First-principles data

When the point defect H_i in VCo3 (Pm-3m) is calculated with r²SCAN, the binding energy of one added H atom is -0.02 eV, the volume that one added H atom takes up is 1.1 Å³, the change of the cell's net moment with one H atom added is -0.93 μB and the net moment lost on adding one H atom is 0.93 μB.
When interstitial H in K3Fe2Co10As36 (P-1) is calculated with r²SCAN, the binding energy of one added H atom is -1.07 eV, the volume that one added H atom takes up is 5.2 Å³ and the change of the cell's net moment with one H atom added is 1.27 μB.
When the point defect H_i in Rh2PdGa4 (P4/mmm) is calculated with BEEF-vdW, the binding energy of one added H atom is -0.71 eV, the volume that one added H atom takes up is 2.5 Å³ and the change of the cell's net moment with one H atom added is 0.00 μB.
We ran r²SCAN on interstitial H in Y2MgB4O10 (P21/c) and found that its binding energy of one added H atom is -2.88 eV, its volume that one added H atom takes up is 2.0 Å³ and its change of the cell's net moment with one H atom added is 1 μB.
When interstitial H in Cu3Al (Pmmn) is calculated with r²SCAN, the binding energy of one added H atom is -0.67 eV, the volume that one added H atom takes up is 2.9 Å³ and the change of the cell's net moment with one H atom added is 0.00 μB.
We ran r²SCAN on the point defect H_i in ZrZn3 (Pm-3m) and found that its binding energy of one added H atom is 0.28 eV, its volume that one added H atom takes up is 2.5 Å³ and its change of the cell's net moment with one H atom added is 0.00 μB.
When the point defect H_i in VTcSi4 (P6422) is calculated with r²SCAN, the binding energy of one added H atom is -2.09 eV, the volume that one added H atom takes up is 4.5 Å³ and the change of the cell's net moment with one H atom added is 0.73 μB.
When the point defect H_i in Tm3Al5O12 (Pm) is calculated with r²SCAN (remark: 4f moments left out), the binding energy of one added H atom is -2.13 eV, the volume that one added H atom takes up is 5.1 Å³ and the change of the cell's net moment with one H atom added is 1 μB.
When the point defect H_i in Ta2NbC3 (P63/mmc) is calculated with r²SCAN, the binding energy of one added H atom is -1.09 eV, the volume that one added H atom takes up is 2.2 Å³ and the change of the cell's net moment with one H atom added is 0.00 μB.
When interstitial H in IrCuBe2 (Fm-3m) is calculated with r²SCAN (remark: in a cell of 16 atoms), the binding energy of one added H atom is -1.08 eV and the volume that one added H atom takes up is 3.8 Å³.
We ran r2SCAN+rVV10 on the point defect H_i in Y8Bi7Te9 (Cmm2) (remark: sensitive to the k-mesh) and found that its binding energy of one added H atom is -0.84 eV.
When the point defect H_i in Tl2Bi3Te5 (R-3m) is calculated with r²SCAN, the binding energy of one added H atom is -0.45 eV, the volume that one added H atom takes up is 15.3 Å³ and the change of the cell's net moment with one H atom added is 0.00 μB.
We ran r²SCAN on the point defect H_i in W2Ru5SiB2 (P4/mbm) and found that its binding energy of one added H atom is -0.66 eV, its volume that one added H atom takes up is 2.9 Å³ and its change of the cell's net moment with one H atom added is 0.00 μB.
When the point defect H_i in SrTi2Al20 (Fd-3m) is calculated with r²SCAN, the binding energy of one added H atom is -0.32 eV, the volume that one added H atom takes up is 3.2 Å³ and the change of the cell's net moment with one H atom added is 0.00 μB.
We ran r²SCAN on the point defect H_i in Y6Ti21C26 (Fm-3m) and found that its binding energy of one added H atom is 1.41 eV, its volume that one added H atom takes up is 0.9 Å³ and its change of the cell's net moment with one H atom added is -0.90 μB.
We ran r²SCAN on the point defect H_i in LaNiGa (P4/nmm) (remark: in a cell of 12 atoms) and found that its binding energy of one added H atom is 0.68 eV and its volume that one added H atom takes up is 2.8 Å³.
When the point defect H_i in LaPdZn (Pnma) is calculated with r²SCAN, the binding energy of one added H atom is 0.24 eV, the volume that one added H atom takes up is 3.1 Å³ and the change of the cell's net moment with one H atom added is 0.00 μB.
When the point defect H_i in Re23OsAl24Si24 (Amm2) is calculated with r²SCAN, the binding energy of one added H atom is -1.71 eV, the volume that one added H atom takes up is 3.3 Å³ and the change of the cell's net moment with one H atom added is 0.00 μB.
When the point defect H_i in CaLa8Pd6 (R-3) is calculated with r²SCAN, the binding energy of one added H atom is 0.92 eV, the volume that one added H atom takes up is -2.3 Å³ and the change of the cell's net moment with one H atom added is 0.00 μB.
We ran r2SCAN+rVV10 on interstitial H in TbYSb2 (P4/mmm) and found that its binding energy of one added H atom is -0.98 eV and its volume that one added H atom takes up is 0.9 Å³.
When the point defect H_i in cubic Laves phase CuBe2 is calculated with r²SCAN, the binding energy of one added H atom is -1.03 eV, the volume that one added H atom takes up is 4.2 Å³ and the change of the cell's net moment with one H atom added is 0.00 μB.
We ran BEEF-vdW on the point defect H_i in Rh3Ga4 (P4/mmm) and found that its binding energy of one added H atom is -0.58 eV, its volume that one added H atom takes up is 1.7 Å³ and its change of the cell's net moment with one H atom added is 0.00 μB.
When interstitial H in Eu4ZrN4 (C2/c) is calculated with r²SCAN, the binding energy of one added H atom is 1.17 eV, the volume that one added H atom takes up is -1.1 Å³ and the change of the cell's net moment with one H atom added is -0.82 μB.
When interstitial H in C14 LuMg2 (P63/mmc) is calculated with r²SCAN, the binding energy of one added H atom is 0.53 eV, the volume that one added H atom takes up is 1.2 Å³ and the change of the cell's net moment with one H atom added is 0.00 μB.